DFT results

We ran HSE on F on S's site in free-standing monolayer MoS2 (2H) under 2% biaxial compression (remark: the spin is unsure; such sites, shapes and spins missed their lab check) and found that its spin magnetic moment per supercell, charge state -1 is 0.0 μB.